{"compound": "Ta2InSe2S2", "space_group": "Cm", "system": "Se_In[0], 35-atom supercell", "method": "DFT (r2SCAN)", "N(E) within ~0.4 eV of EF [states/eV per atom]": 0.419}